Computed values

hybrid DFT (HSE06) predicts that an As vacancy with added 2 H near the interface of Al2O3 on Ga-terminated GaAs(001) (1.7 Å into the GaAs from interface 1, the upper cation-terminated (001) face of GaAs against Al2O3) (remark: one site in one model; the defect moves or rebonds away from this site; includes a wider rearrangement of the stack; not checked against measurements) has a binding energy (positive if bound) relative to 2 separate atoms of interstitial H 8.1 Å into the GaAs (Fermi level at the CBM of GaAs) of 3.57 eV.